DFT results

Experimentally, Al0.5In0.5P (alloy, F-43m) has a smallest direct gap of 2.61 eV (film, 6e+17 carriers per cm³, p-type cladding layer in laser structure, photoreflectance). When the indium aluminum phosphide InAlP$_{2}$ in No. 156 (+2% biaxial strain in the (11-20) plane) is calculated with GLLB-SC, the calculated direct band gap is 2.370 eV.

When the strontium lead titanium oxide SrPbTi$_{2}$O$_{6}$ in No. 123 (P4/mmm order with 33% unlike pairs) is calculated with PET-MAD-S 1.6+D3(BJ) (machine-learned potential) (remark: doubtful: the cell's symmetry or starting geometry may have kept it from a lower structure), the energy relative to the I$\bar{4}$2m ordering is -0.009 meV/atom.

When InAlNSb in R3m is calculated with SevenNet-0 (machine-learned potential), the V/N is 22.0 A^3/atom.

We ran DFT (PBE) on the indium aluminum nitride In$_{3}$AlN$_{4}$ in No. 6 (-0.75% uniaxial strain along [010]) and found that its ΔE vs. the undeformed cell is 0.507 meV/atom and its uniaxial stress (+ tensile, − compressive) is -1.323 GPa.

We ran SevenNet-l3i5 (machine-learned potential) on the strontium cadmium bismuth fluoride SrCdBiF in No. 129 (remark: doubtful: it relaxed to a cell whose proportions differ from the given one's by over 8%) and found that its Hill shear modulus is 5.75 GPa, its E$_{Hill}$ is 16.54 GPa, its elastic stiffness constant C$_{11}$ is 79.95 GPa, its elastic stiffness constant C$_{12}$ is 35.43 GPa, its elastic stiffness constant C$_{13}$ is 33.90 GPa and its elastic stiffness constant C$_{33}$ is 51.23 GPa.

We ran PBE+D3(BJ) on TiSn2Se6 in R-3 and found that its length of lattice vector a is 6.575 Å, its unit-cell parameter c is 17.23 Å, its crystal density is 5.861 g/cc, its average nearest-neighbour interatomic distance is 2.617 Å, its smallest first-neighbour distance of tin is 2.727 Å and its longest Sn bond length in the first coordination shell is 2.727 Å.

In the lab, PtSb2 (Pa-3) shows a band gap of 0.1 eV (indirect, approximate, optical absorption). When PtSb2 in P-3m1 is calculated with DFT (r2SCAN), the calculated VBM–CBM gap is 0.00 eV.

When TiSi$_{2}$O$_{6}$ in No. 5 (+2% biaxial strain in the (100) plane) is calculated with DFT (r2SCAN), the hole effective mass (harmonic mean over directions) is 2.575 m_0.

We ran DFT (LDA) on InGaPAs in No. 25 and found that its calculated VBM–CBM gap is 0.31 eV.

When the scandium indium aluminum nitride Sc$_{3}$InAl$_{2}$N$_{6}$ in No. 5 is calculated with PET-OMat-S (machine-learned potential) (remark: without LO-TO splitting), the top zone-centre optical mode is 649 cm-1.

When CuAl3 in Pm-3m is calculated with PBE+D3(BJ), the density of states within about 0.2 eV of the Fermi energy is 0.351 states/eV per atom and the total energy with respect to the P$\bar{3}$m1 structure is -8.05 meV/atom.

We ran DFT (PBEsol) on intermetallic RhPd in No. 123 and found that its density of states within about 0.2 eV of the Fermi energy is 1.780 states/eV per atom and its ⟨v$_{F}$⟩ is 3.520 10⁵ m/s.

When ZnHgSeTe in No. 156 is calculated with MACE-MPA-0 (machine-learned potential), the B$_{0}$ is 41 GPa.

We ran MACE-MPA-0 (machine-learned potential) on the copper tantalum oxide CuTaO$_{3}$ in No. 63 (remark: without LO-TO splitting) and found that its top zone-centre optical mode is 781 cm-1.

We ran DFT (PBE) on the indium gallium antimonide InGaSb$_{2}$ in No. 156 and found that its V/N is 33.2 A^3/atom.

We ran MACE-MPA-0 (machine-learned potential) on rock salt tin arsenide and found that its V/N is 23.9 A^3/atom.

Experimentally, PtFe3 (Cu3Au type, Pm-3m) has an ordered moment of 2.7 μB (for Fe, 4.2 K, atomically ordered). We ran DFT (PBEsol) on intermetallic PtFe$_{3}$ in No. 166 and found that its density of states within about 0.2 eV of the Fermi energy is 0.922 states/eV per atom, its ⟨v$_{F}$⟩ is 3.030 10⁵ m/s, its electron spin polarization in an energy window around E$_{F}$ is -52.71 % and its largest local spin magnetic moment μ$_{spin}$ is 2.716 μB.

We ran DFT (PBEsol) on Co3NiSi8 in C2/m (+0.5% uniaxial strain along [010]) and found that its V/N is 12.6 A^3/atom.

When Ba$_{2}$ZrSi$_{2}$O$_{8}$ in No. 100 (-1.5% biaxial strain in the (001) plane) is calculated with DFT (PBE) (remark: doubtful), the hole effective mass (harmonic mean over directions) is 3.149 m_0.

When Na2NiO2 in Immm (+3% uniaxial strain along [100]) is calculated with DFT (r2SCAN), the ΔE vs. the undeformed cell is 8.128 meV/atom and the uniaxial stress (+ tensile, − compressive) is 7.095 GPa.

When CdHfCl6 in R-3m is calculated with rev-vdW-DF2, the E$_{form}$ is -1.62 eV atom⁻¹.

When GeMo$_{3}$C$_{3}$Sn in No. 156 is calculated with DFT (PBE), the density of states within about 0.2 eV of the Fermi energy is 0.518 states/eV per atom.

When HfWSSe$_{3}$ in No. 156 is calculated with DFT (LDA) (remark: doubtful: it includes the strain energy of another functional's geometry), the E$_{form}$ is -0.91 eV atom⁻¹.

When intermetallic NbTa$_{2}$ in No. 164 is calculated with DFT (PBE), the density of states within about 0.2 eV of the Fermi energy is 1.321 states/eV per atom and the ⟨v$_{F}$⟩ is 3.763 10⁵ m/s.